Calculations on a (110)-oriented tetragonal Hf2MoIn surface (P4/mmm) (7.2 Å thin film) with DFT (PBEsol) yield a work function of 4.46 eV.
Calculations on a (110)-oriented film of Co2ZnSi (≈11-Å-thick layer, indices in the ordered crystal's lattice basis) with r2SCAN meta-GGA yield a work function of 4.87 eV.
With r2SCAN meta-GGA, we obtain for a (110)-oriented tetragonal Ti4MnCo5 surface (P4/mmm) (8.3 Å thin film) (remark: doubtful) a work function of 4.35 eV.
Calculations on a (11-20)-oriented hexagonal CaHg2 surface (P6/mmm) (7.3 Å thin film) with HSE06 hybrid DFT yield a work function of 3.74 eV.
Calculations on the (010) surface of PuOsB4 (Cmmm) (14.1 Å film) with DFT-LDA (remark: not the ground state) yield a work function of 3.36 eV.
With DFT-LDA, we obtain for a (100)-oriented tetragonal LaSnSe surface (I4/mmm) (8.4 Å thin film) a work function of 4.54 eV.
With vdW-DF2, we obtain for a (100)-oriented tetragonal SrNi2Si2N surface (I4/mmm) (5.7 Å thin film) a work function of 3.97 eV.
Calculations on a (010)-oriented orthorhombic ZrCoGe surface (Pnma) (7.8 Å thin film) with HSE06 hybrid DFT yield a work function of 4.26 eV.
With r2SCAN meta-GGA, we obtain for a (10-10)-oriented trigonal Zr2Ni4GaSb surface (P-3m1) (3.6 Å thin film) a work function of 3.59 eV.
With r2SCAN meta-GGA, we obtain for a (110)-oriented cubic ScRhCoIn surface (F-43m) (11.0 Å thin film) a work function of 4.20 eV.
Calculations on a (100)-oriented tetragonal YFe4As2 surface (P4_2/mnm) (3.6 Å thin film) with MS-PBEl yield a work function of 4.26 eV.
Calculations on a (100)-oriented film of NbIr2Cu (thickness ≈ 8 Å, indexed as {110} in the underlying tetragonal cell, Ag substituted for the outermost Cu) with HSE06 hybrid DFT yield a work function of 4.49 eV.
With HSE06 hybrid DFT, we obtain for a (110)-oriented tetragonal Rh2CoAl3 surface (P4/mmm) (8.3 Å thin film) (remark: doubtful) a work function of 4.75 eV.
Calculations on a (010) film of ScAu5 (about 8 Å thick, with Pt for the outermost Au) with DFT (PBEsol) yield a work function of 4.98 eV.
With DFT (PBEsol), we obtain for a (001)-oriented tetragonal HfTaSi surface (I4/mmm) (7.2 Å thin film) a work function of 3.40 eV.
With r2SCAN+SOC, we obtain for the (10-10) surface of La2Zn3Al6 (P-62m) (13.4 Å film) a work function of 3.69 eV.